Calculated properties

## ordered Bi₂Se₀.₅Te₂.₅ (#10)
r2SCAN+D4 results
median optical transition energy E_med: 2.338 eV